Simulation summary

NbWAl [Imma] by r²SCAN → unit-cell edge length a 5.171 Å, lattice parameter b 5.170 Å, lattice parameter c 7.423 Å, D$_{calc}$ 10.17 g/cc, average nearest-neighbor distance 2.733 Å, avg. distance from W to its 6 NNs 2.598 Å
spinel cadmium aluminate, +3% [110]/[001] shear strain by r²SCAN → ΔE vs. the undeformed cell 3.116 meV atom⁻¹, τ 3.176 GPa
Ta$_{2}$Al$_{3}$Pb [Fmmm] by GGA-PBEsol → ΔH$_{f}$ 0.19 eV atom⁻¹
HfScTi$_{2}$P$_{2}$ [P4mm] by HSEsol → D(E) averaged from about 0.4 eV below to about 0.4 eV above E$_{F}$ 0.397 states/eV per atom, largest normal-mode wavenumber at the simulation cell's Brillouin-zone center 416.9 cm-1